Computed values

We ran DFT (r2SCAN) on an O atom (bonded to 2 Ga and 1 Zn; 2.78 Å from the defect) at an O vacancy (charge +2; the missing O was bonded to 2 Ga and 2 Zn; nearest metals Ga at 1.7 Å, Zn at 2.1 Å, Ga at 2.5 Å, Zn at 2.7 Å and Ga at 3.1 Å) in amorphous InGaZnO4 of low density (4.75 g/cm³) (remark: such values missed their lab check; a learned potential made the glass; includes a lasting rearrangement of the glass) and found that its quadrupole coupling C_Q of ¹⁷O is 5.11 MHz and its field-gradient asymmetry η is 0.36. We ran r2SCAN with semicore states on an O atom (bonded to 1 Ga and 3 Zn at 1.92 to 2.16 Å) in amorphous Ga-Zn oxide (Ga:Zn = 2:1) (defect-free, quenched sample 4) (remark: such values missed their lab check; a learned potential made the glass; the sign means little, as η is near 1) and found that its quadrupole coupling C_Q of ¹⁷O is -1.49 MHz. When an O atom (bonded to 3 Ga; 3.58 Å from the defect) at interstitial H (charge +1; as a hydroxyl; nearest metals Ga at 2.5 Å, Ga at 2.6 Å, Ga at 3.1 Å, Ga at 3.4 Å and Ga at 3.5 Å) in amorphous Ga-Zn-O with Ga:Zn = 5:1 is calculated with DFT (r2SCAN) (remark: such values missed their lab check; a learned potential made the glass), the quadrupole coupling C_Q of ¹⁷O is 3.59 MHz and the field-gradient asymmetry η is 0.47. When an O atom (bonded to 2 In and 1 Ga; 3.47 Å from the defect) at an O vacancy holding one H (charge +1; as H on metal; the missing O was bonded to 2 In and 2 Ga; nearest metals Ga at 1.9 Å, Ga at 2.2 Å, In at 2.4 Å, In at 2.4 Å and Zn at 3.5 Å) in amorphous InGaZnO_x (In/Ga/Zn molar ratio 2/3/1) is calculated with DFT (r2SCAN) (remark: such values missed their lab check; a learned potential made the glass), the quadrupole coupling C_Q of ¹⁷O is 6.27 MHz and the field-gradient asymmetry η is 0.38. When an O atom (neighbours Ga at 1.83 Å (which has 4 O), Zn at 1.91 Å (4 O), Zn at 1.94 Å (3 O); 3.03 Å from the defect) at an O vacancy (charge 0; the missing O was bonded to 1 Ga and 2 Zn; nearest metals Ga at 1.5 Å, Zn at 1.6 Å, Zn at 1.8 Å, Zn at 2.9 Å and Zn at 3.8 Å) in amorphous Ga-Zn oxide (Ga:Zn = 1:1) is calculated with HSE06 on r2SCAN geometries (remark: such values missed their lab check; a learned potential made the glass), the quadrupole coupling C_Q of ¹⁷O is 5.74 MHz and the field-gradient asymmetry η is 0.74. When an O atom (bonded to 4 In; 3.37 Å from the defect) at an O vacancy (charge +2; the missing O was bonded to 2 In and 1 Ga; nearest metals Ga at 2.0 Å, In at 2.3 Å, In at 2.6 Å, Ga at 2.9 Å and Ga at 3.7 Å) in amorphous In-Ga-O with In:Ga = 2:1 is calculated with LAK on r2SCAN geometries (remark: such values missed their lab check; a learned potential made the glass), the quadrupole coupling C_Q of ¹⁷O is -2.43 MHz. We ran LAK on r2SCAN geometries on an O atom (bonded to 2 In and 2 Ga; 3.92 Å from the defect) at interstitial H (charge -1; as a hydroxyl; nearest metals Ga at 2.4 Å, In at 2.8 Å, Ga at 2.9 Å, Ga at 3.1 Å and Ga at 3.4 Å) in amorphous In-Ga-O with In:Ga = 1:2 (remark: such values missed their lab check; a learned potential made the glass; metals trap two of the electrons, and in HSE06 such forms are almost never as stable as charge +1) and found that its quadrupole coupling C_Q of ¹⁷O is 1.63 MHz. When an O atom (bonded to 1 In and 3 Zn; 3.16 Å from the defect) at an O vacancy holding one H (charge +1; as H on metal; the missing O was bonded to 2 In and 2 Zn; nearest metals Zn at 1.9 Å, Zn at 2.2 Å, In at 2.4 Å, In at 2.4 Å and Zn at 3.1 Å) in amorphous In-Zn oxide (In:Zn = 1:3) is calculated with HSE06 on r2SCAN geometries (remark: such values missed their lab check; a learned potential made the glass), the quadrupole coupling C_Q of ¹⁷O is 2.42 MHz. We ran r2SCAN with semicore states on an O atom (bonded to 1 In and 2 Zn at 1.87 to 2.03 Å) in amorphous In-Zn oxide (In:Zn = 5:1) (defect-free, quenched sample 6) (remark: such values missed their lab check; a learned potential made the glass) and found that its quadrupole coupling C_Q of ¹⁷O is 4.11 MHz. When an O atom (bonded to 1 In and 2 Zn at 1.87 to 2.10 Å) in amorphous InGaZnO_x (In/Ga/Zn molar ratio 2/1/3) (defect-free, quenched sample 4) is calculated with r2SCAN with semicore states (remark: such values missed their lab check; a learned potential made the glass), the quadrupole coupling C_Q of ¹⁷O is 4.12 MHz. We ran HSE06 on r2SCAN geometries on an O atom (bonded to 1 In and 2 Ga; 3.81 Å from the defect) at interstitial H (charge -1; as a hydroxyl; nearest metals In at 2.7 Å, In at 2.9 Å, Ga at 3.1 Å, Ga at 3.2 Å and In at 3.2 Å) in amorphous InGaZnO_x (In/Ga/Zn molar ratio 1/2/1) (remark: such values missed their lab check; a learned potential made the glass; metals trap two of the electrons, and in HSE06 such forms are almost never as stable as charge +1; includes a lasting rearrangement of the glass) and found that its quadrupole coupling C_Q of ¹⁷O is 4.83 MHz. We ran DFT (r2SCAN) on an O atom (bonded to 3 Ga; 2.99 Å from the defect) at an O vacancy holding one H (charge +1; as H on metal; the missing O was bonded to 3 Ga; nearest metals Ga at 1.7 Å, Ga at 1.9 Å, Ga at 2.3 Å, Ga at 3.0 Å and Ga at 3.7 Å) in Ga₂O₃ in the amorphous phase (remark: such values missed their lab check; a learned potential made the glass) and found that its quadrupole coupling C_Q of ¹⁷O is 6.31 MHz and its field-gradient asymmetry η is 0.33. When an O atom (bonded to 1 In, 1 Ga and 1 Zn; 2.96 Å from the defect) at interstitial H (charge +1; as a hydroxyl; nearest metals Zn at 2.4 Å, Ga at 2.4 Å, Zn at 2.6 Å, In at 2.7 Å and Ga at 3.3 Å) in amorphous In-Ga-Zn oxide (In:Ga:Zn = 1:1:4) is calculated with HSE06 on r2SCAN geometries (remark: such values missed their lab check; a learned potential made the glass; includes a lasting rearrangement of the glass), the quadrupole coupling C_Q of ¹⁷O is 5.01 MHz. When an O atom (bonded to 4 In; 3.50 Å from the defect) at an O vacancy holding one H (charge -1; as H on metal; the missing O was bonded to 2 In and 1 Zn; nearest metals In at 1.4 Å, In at 2.0 Å, Zn at 3.1 Å, Zn at 3.2 Å and In at 3.7 Å) in amorphous In-Zn-O with In:Zn = 2:1 is calculated with LAK on r2SCAN geometries (remark: such values missed their lab check; a learned potential made the glass; metals trap two of the electrons, and in HSE06 such forms are almost never as stable as charge +1; includes a lasting rearrangement of the glass), the quadrupole coupling C_Q of ¹⁷O is 0.73 MHz. When an O atom (bonded to 1 Ga and 3 Zn; 3.44 Å from the defect) at an O vacancy holding one H (charge +1; as H on metal; the missing O was bonded to 4 Zn; nearest metals Zn at 1.7 Å, Zn at 2.0 Å, Zn at 2.2 Å, Zn at 2.7 Å and Zn at 3.2 Å) in amorphous Ga-Zn-O with Ga:Zn = 1:2 is calculated with HSE06 on r2SCAN geometries (remark: such values missed their lab check; a learned potential made the glass), the quadrupole coupling C_Q of ¹⁷O is 2.54 MHz. When an O atom (bonded to 2 In and 2 Zn; 3.03 Å from the defect) at an O vacancy (charge +2; the missing O was bonded to 2 In and 2 Zn; nearest metals In at 2.4 Å, Zn at 2.5 Å, Zn at 2.7 Å, In at 2.8 Å and Zn at 2.9 Å) in amorphous In-Zn-O with In:Zn = 1:2 is calculated with LAK on r2SCAN geometries (remark: such values missed their lab check; a learned potential made the glass; includes a lasting rearrangement of the glass), the quadrupole coupling C_Q of ¹⁷O is -2.50 MHz.